Simulation summary

1. substrate-free film with 2 layers of cations cut parallel to (2̄01) from a theta-phase Al₂O₃ crystal (C2/m), indexing cell: 11.8 × 2.9 × 5.6 Å, adsorbates: none: r2SCAN+rVV10 (remark: not checked against measurements; the film left that phase as it relaxed, and what it became depends on the search) excess stress per surface in the direction of the 2.90 Å cell edge (positive values tensile) 1.44 N/m, excess in-plane normal force per unit width per face perpendicular to the 2.90 Å cell edge (positive in tension) -0.99 N/m, magnitude of the excess stress σxy per face (x along the 2.90 Å cell edge) 0.00 N/m
2. MgO, Ti on the Mg site (Ti_Mg), lowest formation energy configuration for each q: r²SCAN (remark: the supercell may bias an open shell's anisotropy; not checked against measurements) principal value of the isotropic elastic dipole tensor, P, for q = 0 (positive = expansive) 3.9 eV
3. o-Hf₀.₅Zr₀.₅O₂ (Pca2₁, polar), (001)-oriented film at -3% epitaxial strain, biaxial, one Hf₁₆Zr₁₆O₆₄ special quasirandom structure, uniform switching through the Pbcm phase, oxygen ions passing through the cation planes: r2SCAN+rVV10 mean anion displacement relative to the cations 0.670 angstrom, average effective charge carried by an anion during switching -1.94 e
4. otherwise hydrogen-terminated Si(110) surface, reaction BH3(g) → BH2* + H* (dissociative adsorption) at two bonded surface atoms (bare Si and bare Si), periodic surface cell, 1.25 nm²: r2SCAN+rVV10 B–Si distance for the bond formed in the reaction, in the product 1.96 angstrom, H–Si distance for the bond formed in the reaction, in the product 1.49 angstrom
5. rs-GaN with 4.17 cation% Lu, stress-free, Ga₄₆Lu₂N₄₈ SQS supercell, one configuration: r2SCAN+rVV10 cell volume normalised by the number of cation sites 19.03 Å3
6. the aqueous cleavage of the Hf-O bond of Hf(OH)3-OHf(OH)3 (a cluster model of HfO2) by HBr, 3 further explicit waters, etchant at 1 mol/L, its parts already together, a path on which the metal first binds the new group: r2SCAN-D4/SMD//B3LYP-D4 (remark: this method missed its lab check; includes the metal's uptake of water; the metal may hold too few waters; forms with a further bridge, which can be much lower, were left out) G(reactant complex) − G(separated reactants) at 25 °C -99.7 kJ/mol, Gibbs free energy of the first transition state (Hf-Br bond formation) relative to the separated reactants at 25 °C -75.5 kJ/mol, intermediate free energy referenced to the free reactants (bond not yet broken, entering group other than water bonded to the metal, 25 °C) -116.4 kJ/mol, ΔG of TS2 vs. separated reactants (Hf–O cleavage, 25 °C) -66.3 kJ/mol, ΔGPC relative to isolated reactants (T = 25 °C) -82.8 kJ/mol
7. monoclinic HfO₂ (No. 14), Ru on the Hf site (Ru_Hf), spin state with total moment 1 μB for defect charge -1 and 0 μB for defect charge -2: r²SCAN (remark: the host also self-traps holes; such energies were too low in their lab check) vertical emission energy for radiative capture of a hole by the defect in charge state -2 2.51 eV, vertical optical ionization energy, hole to the valence band, initial charge state -1 4.26 eV
8. an extra Mg atom in amorphous SiOₓ with x = 1.5, Fermi level at mid-gap: r²SCAN (remark: not checked against measurements; the glass is a bond-switching model; no lower charge was tried) most stable charge state 0.00 e
9. a-SiO₂ (4.1 OH/nm²), F atom (in F4W; bonded to W; one of 4 alike) of the adsorbed product of the step O-H* + O-WF5* → (O)2WF4* + HF (earlier: WF6 binds at O-H and loses F as HF), areal coverage of 0.69 per square nanometer: HSE06 ΔSCF on r2SCAN+rVV10 geometries (remark: its lab check passed, but had no case like this; one small patch, and a learned potential made the glass; the surface is metastable, as it has a lower form; the product may have lower forms) F 1s core-electron binding energy (CEBE) from the adsorbate-free substrate's vacuum level on a scale anchored to one measured line 691.54 eV
10. clean Pt(111) surface, one impact of a neutral 4 eV Xe atom, 45° off-normal incidence, aimed along a line 0.94 Å from one top-layer Pt atom and 1.90 Å from another, substrate temperature 0 K, at the instant of maximum force on the projectile: r2SCAN molecular dynamics (remark: the total energy wasn't well conserved; one trajectory, not a mean) kinetic energy carried by the projectile 2.71 eV
11. Σ99 (557)/[11̄0] symmetrical tilt grain boundary in face-centered cubic rhodium: r²SCAN radius of the largest empty sphere, measured to the nearest atom center 2.09 angstrom
12. the second transition state in the aqueous cleavage of the B-O bond of B(OH)2-OSi(OH)3 (a cluster model of borosilicate glass) by H2SO4, 3 further explicit waters, etchant at 1 mol/L, its parts already together, associative path; at this point: 2 H transfers: B3LYP-D4/C-PCM length of the B–O bond to the leaving group 1.535 angstrom, imag. freq. (abs. value) 408 cm⁻¹